ordered Ge<sub>0.5</sub>Si<sub>0.5</sub>SSe in C2, No. 5 was studied in PET-OMat-S (machine-learned potential), where its Hill shear modulus equals 12.91 GPa, its E<sub>Hill</sub> equals 31.12 GPa, its ν (Hill average) equals 0.205, its polycrystalline longitudinal elastic wave velocity v<sub>l</sub> equals 3.225 km/s, its shear sound speed (polycrystalline) equals 1.963 km/s and its Debye temperature Θ<sub>D</sub> from the average sound velocity equals 216.1 K.

Within r²SCAN, Cs<sub>2</sub>KSbF<sub>6</sub> in Fm-3m, No. 225 is found to have an atomic volume of 21.2 A^3/atom.

zinc metatitanate in Cmc2<sub>1</sub>, No. 36 was studied in r²SCAN (remark: without LO-TO splitting), where its highest Γ-point phonon frequency equals 775 cm-1.

ScGa4N5 in I-4m2 was studied in PET-OMat-S+D3(BJ) (machine-learned potential), where its C<sub>44</sub> equals 81.91 GPa, its ν (Hill average) equals 0.299, its polycrystalline longitudinal elastic wave velocity v<sub>l</sub> equals 7.037 km/s, its shear sound speed (polycrystalline) equals 3.769 km/s and its Debye temperature Θ<sub>D</sub> from the average sound velocity equals 546.4 K.

Within HSE06, ordered Mg<sub>0.75</sub>Zn<sub>0.25</sub>Pt in I4/mmm, No. 139 (remark: without LO-TO splitting) is found to have a highest Γ-point phonon frequency of 338 cm-1.

Within PET-OMat-S (machine-learned potential), Y2CrN3 in C2/m is found to have a frequency of the highest optical mode at Γ in the computed cell of 677.4 cm-1.

Within HSE06, VWP<sub>2</sub> in Pmc2<sub>1</sub>, No. 26 is found to have a N(E) within ~0.2 eV of E<sub>F</sub> of 0.438 states/eV per atom.

ordered Cs<sub>0.5</sub>Rb<sub>0.5</sub>LiMgO<sub>2</sub> in Cm, No. 8 was studied in PBE0 (remark: doubtful: it includes the strain energy of another functional's geometry), where its mixing enthalpy with respect to C2/m CsLiMgO<sub>2</sub> and C2/m RbLiMgO<sub>2</sub> equals 3.829 meV atom⁻¹.